{"compound": "Zn2NBr", "space_group": "P3m1", "system": "on the lattice of Zn2NI", "method": "PBE+D3(BJ)", "mean nearest-neighbour distance [Å]": 2.118, "average of the 3 shortest interatomic distances from the Br site [Å]": 2.586}
{"compound": "Hg2TeS", "space_group": "P-4m2", "system": "same cell size and shape as Cd2TeS", "method": "DFT-PBE", "mean nearest-neighbour distance [Å]": 2.672, "average of the 4 shortest interatomic distances from the Hg site [Å]": 2.721}
{"compound": "Ga5AlN6", "space_group": "Cm", "system": "[010] axis strained by -3.6%, remaining dimensions unchanged", "method": "DFT-PBE", "mean nearest-neighbour distance [Å]": 1.921, "shortest N nearest-neighbour distance [Å]": 1.888, "distance from N to its farthest first-shell neighbor [Å]": 1.972}
{"compound": "InAlAsSb", "space_group": "Pmm2", "system": "same cell size and shape as InGaAsSb", "method": "DFT-PBE", "mean nearest-neighbour distance [Å]": 2.623, "average of the 4 shortest interatomic distances from the Al site [Å]": 2.619}
{"compound": "Zr2TiSiO8", "space_group": "Cmmm", "system": "[100] axis strained by -3%, remaining dimensions unchanged", "method": "DFT-PBE", "mean nearest-neighbour distance [Å]": 1.872, "shortest Si nearest-neighbour distance [Å]": 1.764, "distance from Si to its farthest first-shell neighbor [Å]": 1.863}
{"compound": "HfMoO5", "space_group": "I4mm", "system": "same cell size and shape as WMoO5", "method": "DFT-PBE", "mean nearest-neighbour distance [Å]": 1.827, "average of the 5 shortest interatomic distances from the Hf site [Å]": 1.969}
{"compound": "TaTiSi2", "space_group": "Cmmm", "system": "same cell size and shape as ZrTiSi2", "method": "DFT-r2SCAN", "mean nearest-neighbour distance [Å]": 2.668, "average of the 12 shortest interatomic distances from the Ta site [Å]": 2.879}
{"compound": "HfSnS3Se", "space_group": "P3m1", "system": "[1-100] axis strained by +2.4%, remaining dimensions unchanged", "method": "rev-vdW-DF2", "mean nearest-neighbour distance [Å]": 2.594, "shortest S nearest-neighbour distance [Å]": 2.552, "distance from S to its farthest first-shell neighbor [Å]": 2.628}
{"compound": "ScBCO", "system": "sheet", "method": "DFT-PBEsol", "mean nearest-neighbour distance [Å]": 1.819, "thickness between the outermost atoms [Å]": 3.054, "lattice constant a [Å]": 2.984, "average of the 4 shortest interatomic distances from the Sc site [Å]": 1.983}
{"compound": "SnSi4Ge5", "space_group": "Imm2", "system": "(001) biaxial strain, ε∥ = +2%, ε⊥ = 0", "method": "DFT-r2SCAN", "mean nearest-neighbour distance [Å]": 2.449, "shortest Si nearest-neighbour distance [Å]": 2.425, "distance from Si to its farthest first-shell neighbor [Å]": 2.462}
{"compound": "Hf3SnO8", "space_group": "Amm2", "system": "same cell size and shape as Hf3TiO8", "method": "DFT-PBEsol", "mean nearest-neighbour distance [Å]": 2.031, "average of the 4 shortest interatomic distances from the Sn site [Å]": 2.034}
{"compound": "Pb2FeNbO6", "space_group": "P4/mmm", "system": "[001] axis strained by +1.6%, remaining dimensions unchanged", "method": "DFT-PBEsol", "mean nearest-neighbour distance [Å]": 2.110, "shortest O nearest-neighbour distance [Å]": 1.976, "distance from O to its farthest first-shell neighbor [Å]": 2.043}
{"compound": "TiVO4", "space_group": "P21/c", "system": "-2.4% uniaxial strain along [100], other dimensions held", "method": "DFT-PBE", "mean nearest-neighbour distance [Å]": 1.915, "shortest O nearest-neighbour distance [Å]": 1.897, "distance from O to its farthest first-shell neighbor [Å]": 1.967}
{"compound": "PdAgCoIn", "space_group": "P3m1", "method": "DFT-PBE", "remark": "doubtful", "mean nearest-neighbour distance [Å]": 2.724, "c lattice constant [Å]": 8.673}
{"compound": "GeBiSbTe4", "system": "free-standing 2D crystal, εyy = +2%, other strain components zero, y in-plane and ⊥ shortest lattice vector", "method": "DFT-PBE", "mean nearest-neighbour distance [Å]": 3.010, "thickness between the outermost atoms [Å]": 11.13, "shortest Te nearest-neighbour distance [Å]": 2.850, "distance from Te to its farthest first-shell neighbor [Å]": 3.329}
{"compound": "GaInAlN3", "space_group": "Imm2", "system": "same cell size and shape as ScInAlN3", "method": "DFT-r2SCAN", "mean nearest-neighbour distance [Å]": 2.108, "average of the 6 shortest interatomic distances from the Ga site [Å]": 2.208}
{"compound": "TaMo", "space_group": "Cmmm", "system": "sheared by +3.6% between the [100] and [010] axes", "method": "DFT-PBE", "mean nearest-neighbour distance [Å]": 2.765, "shortest Ta nearest-neighbour distance [Å]": 2.765, "distance from Ta to its farthest first-shell neighbor [Å]": 2.886}
{"compound": "tungsten dioxide", "system": "free-standing 2D crystal", "method": "DFT-PBE", "mean nearest-neighbour distance [Å]": 2.057, "thickness between the outermost atoms [Å]": 2.482, "lattice constant a [Å]": 2.841, "average of the 3 shortest interatomic distances from the O site [Å]": 2.057}
{"compound": "Cu4BiAs3S4", "space_group": "Pm", "system": "(001) biaxial strain, ε∥ = +1.6%, ε⊥ = 0", "method": "DFT-PBEsol", "mean nearest-neighbour distance [Å]": 2.310, "shortest As nearest-neighbour distance [Å]": 2.293, "distance from As to its farthest first-shell neighbor [Å]": 2.575}
{"compound": "indium monotelluride", "system": "free-standing 2D crystal", "method": "DFT-PBEsol", "mean nearest-neighbour distance [Å]": 2.801, "thickness between the outermost atoms [Å]": 5.556, "lattice constant a [Å]": 4.278, "average of the 3 shortest interatomic distances from the Te site [Å]": 2.837}
{"compound": "L10 FeNi", "space_group": "P4/mmm", "system": "(001) biaxial strain, ε∥ = +2%, ε⊥ = 0", "method": "DFT-PBEsol", "mean nearest-neighbour distance [Å]": 2.507, "shortest Fe nearest-neighbour distance [Å]": 2.507, "distance from Fe to its farthest first-shell neighbor [Å]": 2.516}
{"compound": "HfSi3O8", "space_group": "P2/m", "system": "same cell size and shape as GeSi3O8", "method": "DFT-r2SCAN", "mean nearest-neighbour distance [Å]": 1.756, "average of the 6 shortest interatomic distances from the Hf site [Å]": 1.981}
{"compound": "Pb3ZrNb2O9", "space_group": "P4/mmm", "system": "(001) biaxial strain, ε∥ = +2%, ε⊥ = 0", "method": "DFT-r2SCAN", "mean nearest-neighbour distance [Å]": 2.228, "shortest Zr nearest-neighbour distance [Å]": 2.086, "distance from Zr to its farthest first-shell neighbor [Å]": 2.113}
{"compound": "TaSSe", "space_group": "P-6m2", "system": "on the lattice of ReSSe", "method": "PBE+D3(BJ)", "mean nearest-neighbour distance [Å]": 2.498, "average of the 6 shortest interatomic distances from the Ta site [Å]": 2.498}